r²SCAN run on BaNiNpS3 (Cmcm) finished: n-type DOS effective mass = 0.45 m₀, effective conduction band density of states (300 K) = 7.7e+18 cm⁻³, ΔE to next CB (same spin) = 0.47 eV, ΔE from CBM to opposite-spin CBM = 0.73 eV, effective mass of holes = 3.4 m₀, DOS effective mass m*_DOS (holes) = 3.1 m₀
r²SCAN run on Na2NbReO6 (P2_1/c) finished: Fermi-level density of states g(EF) in the presence of SOC = 0.24 per eV per atom
r²SCAN run on BaGa2SiO6 (C2/c) finished: n-type DOS effective mass = 0.44 m₀, effective conduction band density of states (300 K) = 7.4e+18 cm⁻³, ΔE to next CB = 1.55 eV, effective mass of holes = 3.3 m₀, DOS effective mass m*_DOS (holes) = 3.4 m₀, Nv at room temperature = 1.6e+20 cm⁻³
r²SCAN run on SrAg6Ga2 (P4/mmm) finished: ΔHf = -0.17 eV/atom